Calculated properties

At the PBEsol level, In2Te (C2/m, #12) ((001) in-plane biaxial strain of -4.5%) shows a density of states within about 0.2 eV of the Fermi level of 0.301 states/eV per atom and a mean in-plane stress, positive in tension of -1.204 GPa.
According to PBEsol, CaRhNiSn2 (I-4m2, #119) has a density of states within about 0.2 eV of the Fermi level of 0.695 states/eV per atom, a shear modulus (Hill average) of 16.70 GPa, a Young's modulus (Hill average) of 46.86 GPa, an elastic constant C11 of 93.66 GPa, an elastic constant C12 of 59.10 GPa and an elastic constant C13 of 84.82 GPa.
In experiments on CePdSb (phase not stated), the ordered moment is 0.9 μB (for Ce, low temperature). According to LDA, CePdSb (P6_3/mmc, #194) has a density of states within about 0.2 eV of the Fermi level of 3.822 states/eV per atom, a spin polarisation near the Fermi level of 83.46 % and a largest spin moment on one atom of 0.817 μB.
At the WC level, VPd2Zn (P4/mmm, #123) (lattice fixed to that of VNi2Zn) shows a density of states within about 0.2 eV of the Fermi level of 0.439 states/eV per atom and a mean Fermi velocity of 5.105 10⁵ m/s.
At the LDA level, PbSi2Ge2 (Cm, #8) shows a density of states within about 0.2 eV of the Fermi level of 0.083 states/eV per atom.
According to r2SCAN+SOC, BaSrCu2Si2 (P-3m1, #164) has a density of states within about 0.2 eV of the Fermi level of 0.654 states/eV per atom.
According to PBEsol, GaB4P4Sb (Imm2, #44) has a density of states within about 0.2 eV of the Fermi level of 0.049 states/eV per atom, a shear modulus (Hill average) of 102.9 GPa, a Young's modulus (Hill average) of 244.9 GPa, a Poisson's ratio (Hill average) of 0.190, a Vickers hardness (empirical estimate) of 15.53 GPa and a longitudinal speed of sound in a polycrystal of 8.013 km/s.
At the HSE06 level, BaLa2Ga3 (P4/mmm, #123) shows a density of states within about 0.2 eV of the Fermi level of 0.501 states/eV per atom, a shear modulus (Hill average) of 25.60 GPa, a Young's modulus (Hill average) of 63.97 GPa, an elastic constant C11 of 61.63 GPa, an elastic constant C12 of 35.77 GPa and an elastic constant C13 of 29.86 GPa.
At the vdW-DF3-opt1 level, CaNi2P4 (I4/mmm, #139) shows a density of states within about 0.2 eV of the Fermi level of 0.271 states/eV per atom.
According to LDA, Zr2TiC3 (Immm) has a density of states within about 0.2 eV of the Fermi level of 0.158 states/eV per atom.
According to PBEsol, rhombohedral Sb (R-3m) (-3% biaxial strain in the (10-10) plane) has a density of states within about 0.2 eV of the Fermi level of 0.132 states/eV per atom, an energy relative to the unstrained cell of 12.23 meV/atom and a mean in-plane stress, positive in tension of -2.277 GPa.
At the HISS level, Hf2CrN3 (Immm, #71) shows a density of states within about 0.2 eV of the Fermi level of 0.127 states/eV per atom, a spin polarisation near the Fermi level of -30.76 % and a largest spin moment on one atom of 3.298 μB.